Computed values

At the HSE06 ΔSCF on r2SCAN+rVV10 geometries level, a surface O atom (bonded to 2 Zr, and to Si of the adsorbate; 0.2 Å above the adsorbate-free surface's top heavy atom) beside reacted SiMe3(NHSiMe3) (split into C3H9Si (on O) and C3H10NSi (on Zr)) on pristine (-111) facet of m-ZrO2 (coverage 0.75 per nm²) (remark: its lab check passed, but had no case like this; other products may be lower) shows an O 1s core-level binding energy (CLBE, from the surface's pre-adsorption vacuum level, aligned to one measured peak) of 535.83 eV and a XPS chemical shift of O 1s from the substrate component of 0.66 eV.

According to HSE06-D3//r2SCAN+rVV10, CHF3/freestanding 1L-MoS2 with V_S in the top S plane at a concentration of 1 per 16 sites of that plane (coverage 0.72 per nm², intact) (remark: not checked against measurements) has a binding energy to the surface (negative if bound) of -0.23 eV.